Computed values

DFT (r2SCAN) gives Rb2MnSe3 (Cmcm) a FM stabilisation energy with both spin configurations on a common structure of 0.9 meV per magnetic atom, a change in E_AFM − E_FM per 1% volume expansion of 0.02 meV per magnetic atom, a local moment size ratio m_FM/m_AFM of 1.00 and a volume expansion with ferromagnetically aligned spins relative to antiferromagnetically aligned spins of 0.01 %.
r2SCAN+rVV10 predicts that Co2NbGa (Fm-3m) has a FM stabilisation energy with both spin configurations on a common structure of 126.2 meV per magnetic atom, a change in E_AFM − E_FM per 1% volume expansion of -3.15 meV per magnetic atom, a local moment size ratio m_FM/m_AFM of 0.91 and a volume expansion with ferromagnetically aligned spins relative to antiferromagnetically aligned spins of -0.93 %.